Computed values

Q: What does DFT-PBEsol give for a neutral Ni vacancy (site 4 of 5) in Mn2CoPtNi8 (P2/m) (24-atom cell)?
A: The density of states within about 0.4 eV of the Fermi level is 1.400 states/eV per atom, the spin polarisation near the Fermi level is -12.82 %, the net spin moment of the cell is 23.97 μB and the largest spin moment on one atom is 3.094 μB.

Q: What does DFT-HSE06 give for Pt2CoHf (I4/mmm)?
A: The net magnetic moment is 0.53 μB per atom.

Task: estimate the TASK result for zincblende BePo (110) (F-43m) (film thickness 10.3 Å).
Answer: electron affinity 2.64 eV

Task: estimate the DFT-r2SCAN result for In2PSb (010) (P21/m) (film thickness 11.0 Å).
Answer: work function 4.27 eV

Task: estimate the DFT-r2SCAN result for Cl-site I in MnRb2Cl6 (Fm-3m) (substitution level 1/24).
Answer: net spin moment of the cell 12 μB and largest spin moment on one atom 3.111 μB

Q: What does DFT-HSE06 give for vacancy-ordered double perovskite ZrRb2Cl6 (111) (film thickness 17.5 Å)?
A: The surface energy is 0.05 J/m².

Task: estimate the r²SCAN+SOC result for Ga2Ba4O (P21/m).
Answer: density of states within about 0.4 eV of the Fermi level 0.710 states/eV per atom

Task: estimate the rVV10 result for PbSnPd4Sc4 (P4/m) (remark: doubtful: it includes the strain energy of another functional's geometry).
Answer: formation energy -0.78 eV per atom

Q: What does SevenNet-0 (machine-learned potential) give for Cu2Au2NiCo3N2 (Fmmm)?
A: The transverse speed of sound in a polycrystal is 1.854 km/s and the elastic Debye temperature is 274.6 K.

Q: What does DFT-r2SCAN give for a neutral Nb-on-Co antisite defect (site 2 of 2) in Co8Nb2TaTi (P-4m2) (supercell of 24 atoms) (remark: doubtful)?
A: The mean outward shift of the defect site's first shell of neighbours is 0.071 Å and the largest shift of a host atom is 0.093 Å.

Task: estimate the DFT-r2SCAN result for a (100) film of In8Se (about 11 Å thick).
Answer: work function 4.00 eV

Task: estimate the WC result for TiRhCu4 (F-43m).
Answer: density of states within about 0.4 eV of the Fermi level 0.643 states/eV per atom